First-principles data

silicon-I, Ti_Si, charge -1, spin 1/2, about D2d symmetry, nucleus: Si with 4 Si at 2.35 to 2.36 Å, 5.95 Å from the atom with the most spin, mean of 4 alike / HSE06 (remark: sensitive to the k-mesh; the isotropic part lacks core polarization) / ²⁹Si Fermi contact term: 1.73 MHz / axial spin-dipolar term b of the ²⁹Si A-tensor (A∥ = a_iso + 2b): 0.16 MHz